Calculated properties

Calculations on a single Pb adatom on Pt(100) with transition-state theory on RPBE with r2SCAN+rVV10's prefactor (remark: the same calculation in r2SCAN+rVV10 missed its lab check on barriers; the prefactor is assumed, and may be tenfold off) yield a rate per path of exchange with a surface atom (25 °C) of 0.016 s⁻¹, a rate per path of exchange with a surface atom (100 °C) of 10 s⁻¹, a rate per path of exchange with a surface atom (250 °C) of 16000 s⁻¹ and a rate per path of exchange with a surface atom (400 °C) of 980000 s⁻¹.

Calculations on a Sb monomer on Rh(110) with transition-state theory on PBEsol (remark: the same calculation in r2SCAN+rVV10 missed its lab check on barriers; the prefactor is assumed, and may be tenfold off) yield a rate per path of exchange with a surface atom (25 °C) of 5.3e-08 s⁻¹, a rate per path of exchange with a surface atom (100 °C) of 0.00044 s⁻¹, a rate per path of exchange with a surface atom (250 °C) of 13 s⁻¹ and a rate per path of exchange with a surface atom (400 °C) of 3900 s⁻¹.

Calculations on an isolated Co adatom on Ta(110) with 25% Mg in the top layer with transition-state theory on PBEsol with r2SCAN+rVV10's prefactor (remark: not checked against measurements; functionals disagree on its spin; the added element's arrangement is assumed; the prefactor is assumed, and may be tenfold off) yield a rate per path of exchange with a surface atom (25 °C) of 0.00015 s⁻¹, a rate per path of exchange with a surface atom (100 °C) of 0.32 s⁻¹, a rate per path of exchange with a surface atom (250 °C) of 2000 s⁻¹ and a rate per path of exchange with a surface atom (400 °C) of 250000 s⁻¹.

Calculations on a Rh monomer on Pd(100) with transition-state theory on r2SCAN+rVV10 with PBEsol's prefactor (remark: this method missed its lab check on barriers; the slab's magnetism may be an artefact; the prefactor is assumed, and may be tenfold off) yield a rate per path of exchange with a surface atom (25 °C) of 0.16 s⁻¹, a rate per path of exchange with a surface atom (100 °C) of 74 s⁻¹, a rate per path of exchange with a surface atom (250 °C) of 83000 s⁻¹ and a rate per path of exchange with a surface atom (400 °C) of 4.1e+06 s⁻¹.

Calculations on an isolated W adatom on Mo(110) with 25% Zn in the top layer with transition-state theory on RPBE with r2SCAN+rVV10's prefactor (remark: not checked against measurements; the added element's arrangement is assumed; the prefactor is assumed, and may be tenfold off) yield a rate per path of exchange with a surface atom (25 °C) of 1e-06 s⁻¹, a rate per path of exchange with a surface atom (100 °C) of 0.0049 s⁻¹, a rate per path of exchange with a surface atom (250 °C) of 75 s⁻¹ and a rate per path of exchange with a surface atom (400 °C) of 16000 s⁻¹.

With transition-state theory on r2SCAN+rVV10, we obtain for a Cr monomer on Au(100) (remark: this method missed its lab check on barriers; the prefactor is assumed, and may be tenfold off) a rate per path of exchange with a surface atom (25 °C) of 2e+07 s⁻¹, a rate per path of exchange with a surface atom (100 °C) of 2.3e+08 s⁻¹, a rate per path of exchange with a surface atom (250 °C) of 3.8e+09 s⁻¹ and a rate per path of exchange with a surface atom (400 °C) of 1.8e+10 s⁻¹.

With transition-state theory on r2SCAN+rVV10, we obtain for a single Mn atom adsorbed on Cu(110) at a biaxial strain of −3% (remark: not checked against measurements; the prefactor is assumed, and may be tenfold off; only a scale, as the barrier is under 3 kT) a rate per path of exchange with a surface atom (400 °C) of 1.3e+11 s⁻¹.

Calculations on a Ni monomer on Zn(0001) with transition-state theory on RPBE (remark: the same calculation in r2SCAN+rVV10 missed its lab check on barriers; the adatom is partly embedded, or the surface buckles under it; the prefactor is assumed, and may be tenfold off) yield a rate per path of exchange with a surface atom (25 °C) of 24000 s⁻¹, a rate per path of exchange with a surface atom (100 °C) of 1.5e+06 s⁻¹, a rate per path of exchange with a surface atom (250 °C) of 1.7e+08 s⁻¹ and a rate per path of exchange with a surface atom (400 °C) of 2.6e+09 s⁻¹.

With transition-state theory on PBEsol with r2SCAN+rVV10's prefactor, we obtain for a single Ni adatom on Al(111) under 3% of biaxial compression (remark: not checked against measurements; the prefactor is assumed, and may be tenfold off) a rate per path of exchange with a surface atom (25 °C) of 32000 s⁻¹, a rate per path of exchange with a surface atom (100 °C) of 1.3e+06 s⁻¹, a rate per path of exchange with a surface atom (250 °C) of 8.7e+07 s⁻¹ and a rate per path of exchange with a surface atom (400 °C) of 8.9e+08 s⁻¹.

Calculations on an In monomer on Ag(100) with transition-state theory on r2SCAN+rVV10 (remark: this method missed its lab check on barriers; the prefactor is assumed, and may be tenfold off) yield a rate per path of exchange with a surface atom (25 °C) of 180 s⁻¹, a rate per path of exchange with a surface atom (100 °C) of 19000 s⁻¹, a rate per path of exchange with a surface atom (250 °C) of 3.9e+06 s⁻¹ and a rate per path of exchange with a surface atom (400 °C) of 7.5e+07 s⁻¹.